Simulation summary

With r2SCAN, we obtain for Ti2Ni2Sn (space group P4/mbm) an interband ε2 (3 eV) of 18 and an interband ε2 (5 eV) of 9.9.